Simulation summary

| compound | symmetry | theory | magnetisation [T] | lead of parallel spins over the best other order [meV per magnetic atom] |
|---|---|---|---|---|
| MnFe2Sn3 | Cmmm | r²SCAN | 0.79 | 9.1 |